DFT results

At the WC level, LiLa2RuO6 (space group P21/c) shows a magnetic moment per atom of 0.3 μ_B/atom.
At the r²SCAN level, LiOsBi2O6 (space group R3) shows a magnetic moment per atom of 0.3 μ_B/atom.
At the GGA-PBEsol level, Mg3MnO4 (space group Pmmm) (+1.6% biaxial strain in the (010) plane, other dimensions held) shows a magnetic moment per atom of 0.0 μ_B/atom.
At the LAK level, MoReSe4 (space group P-6m2) shows a magnetic moment per atom of 0.2 μ_B/atom.
At the AM05 level, CsCl-type AuTi (at 2.5 GPa) (remark: doubtful) shows a magnetic moment per atom of 0.0 μ_B/atom.
At the HSE06+D3(BJ) level, H4CuO2Cl2 (space group Pmna) (at 5 GPa) shows a magnetic moment per atom of 0.1 μ_B/atom.
At the r²SCAN level, Ca4Mn3Zn (space group Pmm2) (at 3 GPa) shows a magnetic moment per atom of 1.4 μ_B/atom.
According to HSE, AlFe4GaN2 (space group P-6m2) has a magnetic moment per atom of 0.1 μ_B/atom.
At the OFR2 level, CrN3Ti2 (space group I4/mmm) shows a magnetic moment per atom of 0.3 μ_B/atom.
At the PBEsol+SOC level, Fe4Pt (space group I4/m) (spins parallel) shows a magnetic moment per atom of 2.2 μ_B/atom.
At the HSE level, Cu2Fe3Ir3 (space group Cmmm) (-3.6% biaxial strain in the (001) plane, other dimensions held) shows a magnetic moment per atom of 1.5 μ_B/atom.
According to GGA-PBEsol, Cl6InKTiTl (space group R3) (+2% biaxial strain in the (11-20) plane) has a magnetic moment per atom of 0.1 μ_B/atom.
According to r²SCAN, Co4Pd3 (space group R-3m) has a magnetic moment per atom of 1.2 μ_B/atom.
According to r²SCAN, BaNi3Si (space group P4/nmm) (on the lattice of BaAu3Si) has a magnetic moment per atom of 0.4 μ_B/atom.
According to r²SCAN, AlCr5Ti6 (space group Immm) has a magnetic moment per atom of 0.6 μ_B/atom.
At the r²SCAN level, F6IrNa2 (space group P-31m) (at 7.5 GPa) shows a magnetic moment per atom of 0.1 μ_B/atom.
At the GGA-PBEsol level, Y2TiFe3Ge4 (space group C222) shows a magnetic moment per atom of 0.5 μ_B/atom.
At the HSE level, AsCdGdO (space group P4/nmm) (-2.4% biaxial strain in the (001) plane) shows a magnetic moment per atom of 1.8 μ_B/atom.
At the GGA-PBEsol level, CoPu2 (space group P-62m) (+3.6% biaxial strain in the (0001) plane, other dimensions held) (remark: doubtful) shows a magnetic moment per atom of 3.6 μ_B/atom.
According to LDA, Y2MnPt4As3 (space group P-4m2) has a magnetic moment per atom of 0.4 μ_B/atom.
According to GGA-PBEsol, HfMn2Ga5 (space group I4/mmm) (spins alternating (100) planes) has a magnetic moment per atom of 0.0 μ_B/atom.
At the r²SCAN level, AlCu3Ti (space group R-3m) (R-3m order with 57% unlike pairs) shows a magnetic moment per atom of 0.1 μ_B/atom.
At the HSE level, F6FePt (space group P-31c) (spins alternating (0001) planes) shows a magnetic moment per atom of 0.0 μ_B/atom.
At the r²SCAN level, Co2FeMnNi (space group Fmm2) (+2.4% biaxial strain in the (001) plane, other dimensions held) shows a magnetic moment per atom of 2.0 μ_B/atom.
At the GGA-PBEsol level, FeLiO2 (space group I4_1/amd) (spins 90° spiral) shows a magnetic moment per atom of 0.0 μ_B/atom.
According to r²SCAN, Ba2LaCoO6 (space group Fm-3m) (+2% biaxial strain in the (001) plane) has a magnetic moment per atom of 0.2 μ_B/atom.
At the r²SCAN level, D019 Co3Mo shows a magnetic moment per atom of 0.5 μ_B/atom.
According to r²SCAN, CoPt2Sc3 (space group P4/mmm) (at 12 GPa) (remark: doubtful) has a magnetic moment per atom of 0.1 μ_B/atom.
According to r²SCAN, Co3Ge (space group Fm-3m) has a magnetic moment per atom of 1.1 μ_B/atom.
At the OFR2 level, AlCoMnPt (space group F-43m) (+1% biaxial strain in the (110) plane) shows a magnetic moment per atom of 1.2 μ_B/atom.
According to vdW-DF2, CuF8Fe2Sr (space group Cmmm) has a magnetic moment per atom of 0.7 μ_B/atom.
At the TM level, Co3MnNi3Pt (space group P4mm) shows a magnetic moment per atom of 1.3 μ_B/atom.